SOGGA run on AuBiAs (P213) finished: cell volume per atom = 23.1 Å^3/atom
PET-OMat-S (machine-learned potential) run on gamma-Nb4N3, uniaxial strain ∥ [110]: -0.75% finished: cell volume per atom = 12.2 Å^3/atom